DFT results

An ordered monolayer of the alcohol C18H38O (R-OH → RO* + ½ H2, R = octadecyl) on pristine TiN(100) (areal density 4.48 nm⁻², 2-molecule supercell) was studied in r2SCAN+rVV10 on rev-vdW-DF2 geometries (remark: this kind of calculation missed its lab check; such changes were mostly too negative), where its Φ_coated − Φ_uncoated equals 0.28 eV.

An ordered monolayer of the thiol C6HF5S (R-SH → RS* + ½ H2, R = pentafluorophenyl) on adsorbate-free Ag(111) surface (areal density 3.97 nm⁻², 2-molecule supercell) was studied in rev-vdW-DF2 (remark: this kind of calculation missed its lab check; without the metal adatoms that real thiolates bind; such changes were mostly too negative), where its Φ_coated − Φ_uncoated equals 1.04 eV.